First-principles data

## Fe₃Pt₃SbAs₂ (P6̄2m, No. 189)
PBEsol results
mean density of states in a window of roughly ±0.4 eV centred on EF: 1.069 states/eV per atom
spin polarization near the Fermi level: -58.77 %
maximum spin magnetic moment on a single atom: 2.611 μB